reactant-complex minimum on the gas-phase potential energy surface for the oxidative addition RhCl(CO) + PH3 → RhH(PH2)Cl(CO), triplet state by ωB97X-D3(BJ) => scissile P–H bond distance 1.41 angstrom, Mayer bond index of the P-H bond that the reaction cleaves 0.96, r(Rh–P) for the bond made in the reaction 2.37 angstrom, Mayer bond order of the Rh–P bond formed in the reaction 0.70, r(Rh–H) for the bond made in the reaction 3.22 angstrom, Mayer bond order of the Rh–H bond formed in the reaction 0.00
hydroxylated α-Al2O3(0001), with 15.3 bridging OH per nm², Hf atom (in Cl2Hf; bonded to 2 Cl, and to 3 O of the surface) of the adsorbed product of the step O-H* + O-HfCl3* → (O)2HfCl2* + HCl (earlier: HfCl4 binds at O-H and loses Cl as HCl), coverage 0.73 per nm² by r2SCAN ΔSCF on r2SCAN+rVV10 geometries (remark: not checked against measurements; the product may have lower forms; less sure for a transition metal in a compound) => Hf 4f7/2 core-level shift with respect to Hf bound to 4 Cl atoms in gaseous HfCl4 -3.57 eV, Hf 4f7/2 CLS in the initial-state approximation, relative to Hf bonded to 4 Cl in an isolated HfCl4 molecule -2.78 eV, final-state contribution to the Hf 4f7/2 core-level shift relative to Hf bonded to 4 Cl in gas-phase HfCl4 -0.79 eV
Ruddlesden-Popper-type Ba5Sn4O13, I4/mmm, fully optimized at zero pressure, axes referred to the Ruddlesden-Popper aristotype, a ≤ b by r2SCAN+rVV10 => lattice parameter a 4.129 angstrom, lattice parameter b 4.129 angstrom, c-axis length 37.989 angstrom, V/Z 323.76 Å3
polar orthorhombic (Pca21) HfO2 with Al on 6.25% of the cation sites and Ta on 6.25% of the cation sites, (001) film at 0% biaxial strain, one quasi-random Hf28Al2Ta2O64 cell, uniform polarization reversal with the polar and spacer layers swapping roles by DFT-PBEsol (remark: the same calculation in r2SCAN+rVV10 missed its lab check; real films switch at far lower fields) => homogeneous-switching coercive field from the path's steepest slope, forward 22.7 MV/cm, intrinsic E_c from the steepest slope of the path (backward) 22.4 MV/cm